Computed values

formula	symmetry	functional	calculated band gap [eV]
ordered Ag2SiTe0.5Se2.5	Cm	DFT-PBEsol	0.00